DFT results

CoAgF4 (space group #10); vdW-DF-cx; max. atomic spin moment m_s: 2.933 Bohr magnetons
wolframite-type magnesium tungstate (space group #13), Sc substitutional on Mg, site fraction 1/4; r²SCAN; energy of substitution: -1.02 eV
TeSe2 (space group #166), nanosheet, 1L; LDA; VBM depth below vacuum: 5.66 eV
Ag3CrSe4 (space group #215), Hg substitutional on Ag, site fraction 1/12; r²SCAN; DOS near E_F (about ±0.4 eV): 0.489 states/eV per atom; spin polarization near the Fermi level: 36.47 %; cell spin magnetic moment: 5.685 Bohr magnetons; max. atomic spin moment m_s: 2.255 Bohr magnetons
Al2NiW (space group #225), Zn substitutional on Ni, site fraction 1/8; r²SCAN; energy of substitution: 0.96 eV
SnSr2F8 (space group #12), Nb substitutional on Sn, site fraction 1/4; PBEsol (remark: doubtful: two programs disagree under PBEsol); max. atomic spin moment m_s: 0.534 Bohr magnetons
B20 iron monosilicide, Ir substitutional on Si, x_Ir = 6.25%; r²SCAN+rVV10 (remark: doubtful: the moment doesn't fit the electron count, so bands are partly filled on this k-mesh); cell spin magnetic moment: 22.5 Bohr magnetons; max. atomic spin moment m_s: 2.360 Bohr magnetons
Cu4NaSe2S2 (space group #156); r²SCAN (remark: doubtful: the cell and its end members may not have kept one structure); excess enthalpy over a mechanical mixture of P-3m1 NaCu4S4 and P-3m1 NaCu4Se4: 14.03 meV per atom
AlCo2Fe2(0001) slab (space group #166), d_slab = 12.4 Å; LDA; DOS near E_F (about ±0.2 eV): 0.568 states/eV per atom; spin polarization near the Fermi level: -21.32 %; max. atomic spin moment m_s: 2.711 Bohr magnetons
LuFrSe2(11-20) slab (space group #166), d_slab = 4.1 Å; mBEEF; VBM depth below vacuum: 5.19 eV
Nd2CN2O2 (space group #164); PBEsol+SOC (remark: doubtful: the gap is so narrow that the bands may be crossed or inverted); calculated bandgap energy: 0.12 eV
Bi2Sb2S3Te3, Pb substituting for Bi in a sheet, 1 in 4; SCAN+rVV10; calculated HOMO-LUMO energy gap ΔE_HL: 0.000 eV